{"formula": "K2AgSbF6", "sg": "Fm-3m", "xc": "DFT (PBEsol)", "calculated E_g (direct) [eV]": 2.759}